{"compound": "TiMoCrMn", "space_group": "F-43m", "method": "r²SCAN", "K/G": 3.02}
{"compound": "VFe6Si", "space_group": "No. 123", "method": "r²SCAN", "K/G": 1.89}